Calculated properties

Compound; System; Method; Remark; net growth per cycle (GPC) of Cu at 400 °C [atoms/nm²]
thermal ALD of Cu on Cu(111) from Cu(acac)2, then O2, then H2; doses: 10 Pa for 2 s then 100 Pa for 10 s then 100 Pa for 10 s, with 5 s purges, acac: acetylacetonate; a mean-field microkinetic model on optB88-vdW//rev-vdW-DF2 (worse than guessing on published processes); "this model missed its lab check; the precursor already loosens a ligand as it lands; the model has no sink for the precursor's carbon, so any that stays limits growth; saturation is unsure, as dense layers rebuild the surface; unlimited, CVD-like growth from an endless supply of gas, with solid C favoured"; 100